At the transition-state theory on rev-vdW-DF2//r2SCAN+rVV10 level, the reaction O-H* + TiCl4 → O-TiCl3* + HCl (first ligand exchange) on OH- and H-capped Si<sub>0.5</sub>Ge<sub>0.5</sub>(100) (OH on the Si, H on the Ge of each dimer, on alternate sides of the row) (1.22 nm² cell) (remark: r2SCAN+rVV10 missed its lab check on barriers; one random arrangement of the alloy) shows a log10 of the rate constant of crossing the barrier in s⁻¹ (from the adsorbed state, 400 °C) of 10.3.

According to r2SCAN with HSE06 band edges, interstitial N (N<sub>i</sub>) in B-tantalum(V) oxide (in the growth that favours it most, with chemical potentials relative to the elements of -1.03 eV for N) (remark: a lower state may be missing; an unsure finite-size correction; not checked against measurements) has a formation energy with Fermi level at valence band top (charge +5) of -4.01 eV.

According to DFT-HSE06, the complex formed by interstitial Li and Sc on the Hf site (Li<sub>i</sub>–Sc<sub>Hf</sub>) in monoclinic hafnium dioxide (charge +1, spin 1/2, about C1 symmetry, nucleus: Hf with 7 O at 2.03 to 2.27 Å, 2.27 Å from the atom with the most spin) (remark: the isotropic part lacks core polarization) has a principal ¹⁷⁷Hf hyperfine value (smallest in size) of -10.3 MHz, a principal ¹⁷⁷Hf hyperfine value (middle in size) of -11.0 MHz and a principal ¹⁷⁷Hf hyperfine value (largest in size) of -11.7 MHz.

At the HISS level, an O vacancy with 2 H atoms added near the interface between amorphous Al<sub>2</sub>O<sub>3</sub> and monolayer MoS<sub>2</sub> (1.5 Å into the amorphous Al2O3 from interface 1) (remark: one site in one model; one charge is only metastable; includes a wider rearrangement of the stack; the defect moves or rebonds away from this site; the same calculation in HSE06 missed its lab check) shows a transition level above valence band of monolayer MoS2 (+2/0) of 2.34 eV.

According to DFT-r2SCAN, an In atom (bonded to 6 O; 2.60 Å from the defect) at interstitial H (charge +1; as a hydroxyl; nearest metals In at 2.4 Å, In at 2.6 Å, Ga at 3.0 Å, In at 3.1 Å and In at 3.3 Å) in a-In–Ga–Zn–O with cation ratio In:Ga:Zn = 3:2:1 (remark: not checked against measurements; a learned potential made the glass; without the cell's charged background, about 0.2 eV higher per unit of positive charge; with the core hole its sign may differ) has an initial-state In 1s binding-energy shift (relative to its element's mean in the defect-free film) of 0.05 eV and an initial-state In 1s binding-energy shift (relative to the same atom without the defect) of -0.05 eV.

At the r2SCAN+rVV10 level, the band of the antisymmetric N-H stretch of NH2 bonded to N and Rh (one mode per cell) at the reacting site after the step N2H4 → NHNH2* + H* (N2H4 dissociates at a bond to H) on adsorbate-free Rh(111) (1.0 nm² cell) (remark: the product may have lower forms) shows a mean length of the stretching bonds of 1.020 Å and a Cartesian force constant between the bond's two atoms (along the bond) of 38.6 eV/Å².

According to r2SCAN+rVV10 on rev-vdW-DF2 geometries, an ordered monolayer of the carboxylic acid C7H5F9O2 (R-COOH → RCOO* + H*, R = 1H,1H,2H,2H-perfluorohexyl, H* on a surface anion) on uncovered (10-10) surface of hexagonal wurtzite-type ZnO (1.99 molecules per nm², 1 per cell) (remark: not checked against measurements) has a reaction energy per molecule (from the uncoated surface and the gas, negative if favourable) of -3.27 eV.

At the PBEsol on HSE06 geometries level, the complex formed by Si on the Hf site and Mg on the Hf site (Si<sub>Hf</sub>–Mg<sub>Hf</sub>) in ordered Hf<sub>0.5</sub>Zr<sub>0.5</sub>O<sub>2</sub> (space group Pc) (polar orthorhombic phase, Hf and Zr in alternate (001) planes, charge -1, spin 1/2, about C1 symmetry, nucleus: Hf with 7 O at 2.08 to 2.22 Å, 3.51 Å from the atom with the most spin) (remark: this charge is never the stable one) shows a net spin on the atom (in its Voronoi cell) of -0.001 electrons.

At the transition-state theory on RPBE//r2SCAN+rVV10 level, the ligand transfer F* + Al(CH3)3 → CH3* + AlF(CH3)2, which hands CH3 to a top La atom (originally bonded to 9 F; already with 1 CH3 in place of as many F) on (0001) surface of LaF<sub>3</sub> (1.33 nm² cell) (remark: r2SCAN+rVV10 missed its lab check on barriers; a higher saddle may lie on the way; a lower path may exist) shows a log10 of the rate of crossing the barrier in s⁻¹ (from the gas at 1 Torr, per free site, 150 °C) of -19.3, a log10 of the rate of crossing the barrier in s⁻¹ (from the gas at 1 Torr, per free site, 250 °C) of -15.8 and a log10 of the rate of crossing the barrier in s⁻¹ (from the gas at 1 Torr, per free site, 350 °C) of -13.4.

At the transition-state theory with Eckart tunneling on r2SCAN-D4//ωB97X-D3(BJ) level, SiH<sub>2</sub>I<sub>2</sub> + CH<sub>3</sub>CH<sub>2</sub>OH → SiHI<sub>2</sub>OCH<sub>2</sub>CH<sub>3</sub> + H<sub>2</sub> (gas-phase protonolysis) (remark: the same calculation in ωB97M-V missed its lab check on rates) shows a log10 of the rate constant in cm³ molecule⁻¹ s⁻¹ (100 °C, high-pressure limit) of -28.2, a log10 of the rate constant in cm³ molecule⁻¹ s⁻¹ (200 °C, high-pressure limit) of -25.6, a log10 of the rate constant in cm³ molecule⁻¹ s⁻¹ (300 °C, high-pressure limit) of -23.8 and a log10 of the rate constant in cm³ molecule⁻¹ s⁻¹ (400 °C, high-pressure limit) of -22.4.

According to DFT-r2SCAN, interstitial Au (Au<sub>i</sub>) in ordered In<sub>0.125</sub>Al<sub>0.875</sub>N (space group Cm) (an ordered alloy) has a distance from the Au atom to its nearest neighbour, N (charge +1) of 2.00 Å.

At the r2SCAN+rVV10 on rev-vdW-DF2 geometries level, an ordered monolayer of the silanetriol C6H3F5O3Si (O-H* + R-Si(OH)3 → O-Si(OH)2R* + H2O, R = pentafluorophenyl) on β-Si3N4(0001) with 6.0 OH and 6.0 NH per nm² (remark: not checked against measurements; the silanes aren't cross-linked; the uncoated surface has a lower, rebuilt form; a small difference, which magnifies errors) shows a reaction energy per added molecule (on going from 2.00 to 4.00 per nm², negative if favourable) of -0.7 eV.

At the RPBE-D3(0) on r2SCAN+rVV10 geometries level, one Br atom on suspended single-layer 1H-MoS<sub>2</sub> with one upper-face S replaced by O (remark: r2SCAN+rVV10 missed the one such barrier measured; bonds of the sheet break open; new bonds form within the sheet; the atom probably desorbs more easily than it passes; partly strain, at r2SCAN+rVV10's lattice constant) shows a barrier to pass through the sheet from where it lands (from above) of 8.61 eV and a barrier to pass through the sheet from where it lands (from below) of 8.71 eV.

According to ωB97M-V/SMD//B3LYP-D4, the HF<sub>2</sub>⁻-induced splitting of the Si–N bond of the water-solvated silicon nitride cluster Si(OH)<sub>3</sub>-NHSi(NH<sub>2</sub>)<sub>3</sub> (3 further explicit waters, etchant at 1 mol/L, associative path) (remark: this method missed its lab check) has an electronic energy of the reactant complex relative to the separated reactants of -80.1 kJ/mol, an electronic energy of the first transition state relative to the separated reactants (Si-F forms) of -27.1 kJ/mol, an electronic energy of the intermediate relative to the separated reactants (adduct) of -84.7 kJ/mol and an electronic energy of the product complex relative to the separated reactants of -101.7 kJ/mol.

According to DFT-r2SCAN, an In atom (bonded to 6 O; to 5 O without the defect; 2.74 Å from the defect) at interstitial H (charge -1; as a hydroxyl; nearest metals In at 2.7 Å, In at 2.7 Å, In at 2.9 Å, In at 3.3 Å and In at 3.3 Å) in amorphous In-Zn oxide (In:Zn = 5:1) (remark: such values missed their lab check, which had only other elements; a learned potential made the glass; metals trap two of the electrons, and in HSE06 such forms are almost never as stable as charge +1; includes a lasting rearrangement of the glass) has a quadrupole coupling C_Q of ¹¹⁵In of -271 MHz and a field-gradient asymmetry η of 0.38.

At the HISS level, B_C associated with H near the interface of SiO<sub>2</sub> on 4H-SiC(11-20) (2.2 Å into the 4H-SiC from interface 1) (remark: one site in one model; includes a wider rearrangement of the stack; not checked against measurements) shows a binding energy (positive if bound) relative to a free H atom (charge +1 before and after) of 2.23 eV and a binding energy (positive if bound) relative to a free H atom (charge 0 before and after) of 3.16 eV.